Q: What does r2SCAN give for Sr₂MgWO₆ in P2₁/c, #14?
A: The energy relative to the most stable decomposition products is -55 meV atom⁻¹.

Q: What does r²SCAN+U give for Ni₇O₈ in C2/m, #12?
A: The energy relative to the most stable decomposition products is 62 meV atom⁻¹ and the electronic density of states at the Fermi level N(EF) is 0.26 per eV per atom.

Q: What does r²SCAN+U give for LiMn₂O₄ in Imma, #74?
A: The energy relative to the most stable decomposition products is -4 meV atom⁻¹.

Task: estimate the r2SCAN result for Fe4Co2NiIr in P4/mmm.
Answer: energy relative to the most stable decomposition products 61 meV atom⁻¹ and electronic density of states at the Fermi level N(EF) 0.95 per eV per atom